{"formula": "Si dangling bond with three Si back-bonds in the presence of added CH3, near the HfO2/Si(001) interface", "case": "0.6 Å into the Si from interface 1, the upper (001) face of Si against HfO2", "xc": "HSE", "remark": "one site in one model; the site was built around H, so may be tight; a lower structure may be missing; its depth differs with its charge; not checked against measurements", "passivation reaction energy (negative if exothermic) exchanging atoms with graphite and H2 molecules (Fermi level at mid-gap of Si) [eV]": -0.93, "reaction energy for passivation by CH4 with release of 1/2 H2 (E_F at Si mid-gap, negative = exothermic) [eV]": 0.44}